atomic I adsorbed on Al-terminated θ-CuAl2(001) precovered with 8.2 Cl per nm², A = 1.46 nm² by rev-vdW-DF2 (remark: the surface itself rearranges; the layer rearranges into a higher form than its reference, and a lower one may exist) -> shortest interfacial I–Al bond, adsorbate I to surface Al 2.58 Å